Computed values

According to HSE, BiSnBS4(10-1) surface [P2_1] (outermost layer SnS, subsurface 2 S, from the bulk band edges) has an ionization potential of 5.49 eV.
According to r2SCAN+rVV10 with HSE06 band edges, interstitial O in Sn(IO3)4 [P-1] has a number of unpaired electrons (q = +3) of 1, a number of unpaired electrons (q = +2) of 0.00, a number of unpaired electrons (q = +1) of 1, a number of unpaired electrons (q = 0) of 0.00 and a number of unpaired electrons (q = -2) of 0.00.
At the r2SCAN with HSE06 band edges level, Dy substituting for Pb in lead fluoride sulfate [C2/c] shows an E_ZPL (hole capture, initial charge -1) of 3.83 eV, a relaxation energy for hole capture in charge state -1 of 1.11 eV, an average phonon energy for hole capture in charge state -1 of 32 meV, a S (Huang–Rhys, lower bound) for h⁺ capture at q = -1 of 35.1, a classical barrier ΔEb for non-radiative hole capture in the -1 charge state of 1.66 eV and an Eem (radiative h⁺ capture, initial charge -1) of 2.72 eV.
At the r2SCAN with HSE06 band edges level, Pb on Hf's site in monoclinic HfO2 [P21/c] (remark: further charges may be stable) shows a transition level (0/2-) above Ev of 3.03 eV and a transition level (0/2-) below Ec of 2.66 eV.
At the r2SCAN with HSE06 band edges level, a Si antisite on the N site in YSi3N5 [P2_12_12_1] (Wyckoff position 4a (0.18, 0.7, 0.7)) (remark: further charges may be stable) shows a number of unpaired electrons (q = +3) of 0.00, a number of unpaired electrons (q = +2) of 1, a number of unpaired electrons (q = +1) of 0.00 and a number of unpaired electrons (q = -1) of 0.00.
At the r²SCAN level, the (100) surface of Ti2NbBi [P4/mmm] (ending in half a plane of Ti over NbBi) shows a surface energy per unit area of 1.76 J m⁻².
According to HSE, BaSrCu2S2F2(100) surface [P4mm] (outermost layer SrCuSF, subsurface BaCuSF, from the bulk band edges) has an ionization potential of 4.26 eV.
According to DD-RSH-CAM, a Ta antisite on the Nb site in lithium tantalum niobium oxide Li4TaNb3O12 [R3] (Wyckoff position 3a (0, 0, 0.11)) (remark: further charges may be stable) has a transition level (4+/2+) above Ev of 1.70 eV, a transition level (4+/2+) below Ec of 4.55 eV, a transition level (2+/0) above Ev of 1.82 eV and a transition level (2+/0) below Ec of 4.42 eV.
At the r2SCAN with HSE06 band edges level, interstitial H in MgTi2O2(PO4)2 [P21/c] (in the growth that favours it most) (remark: further charges may be stable) shows a ΔHf (EF = E_VBM + Eg/2) of -0.39 eV.
According to r²SCAN, the (310) surface of Al12Si [Im-3] (ending in Al over 2 Al, Al and 2 Al) has a work function Φ of 4.18 eV.
At the HSE level, Tb on Na's site in Na2Li(NH2)3 [P42/m] (site 2a at 0 0 0) (remark: further charges may be stable; 4f levels left out) shows a double donor level (2+/+) above Ev of 3.88 eV, a double donor level (2+/+) below Ec of 0.11 eV, a donor level (+/0) above Ev of 3.96 eV and a donor ionization energy (+/0) of 0.03 eV.
According to r²SCAN, the (010) surface of Yb2(C2O4)(HPO3)2·4H2O [P-1] (ending in H over O, O, H, H and P) has a surface energy per unit area of 0.35 J m⁻².
At the r²SCAN level, the (100) surface of lanthanum magnesium zinc selenide La2MgZnSe5 [Cmc2_1] (outermost layer La2MgZnSe5, subsurface La2MgZnSe5) shows a shift of the outer La atoms toward the vacuum, relative to the slab midplane of -0.20 Å, a shift of the outer Mg atoms toward the vacuum, relative to the slab midplane of -0.45 Å and a shift of the outer Zn atoms toward the vacuum, relative to the slab midplane of -0.31 Å.
According to r2SCAN+U, strontium nickel molybdate [I4/m] has a shortest Mo–O distance of 1.91 Å, a shortest Ni–O distance of 2.05 Å and a shortest Sr–O distance of 2.60 Å.
At the HSE level, interstitial Bi in rhombohedral bismuth triiodide (remark: further charges may be stable) shows a transition level (3+/-) above Ev of 1.81 eV and a transition level (3+/-) below Ec of 1.27 eV.
According to HSE, the (100) surface of magnesium niobium sulfide MgNb2S4 [Pnnm] (outermost layer half a layer of MgNb2, subsurface 2 S, 2 S, MgNb2 and 2 S, from the bulk band edges) has an EA of 3.14 eV.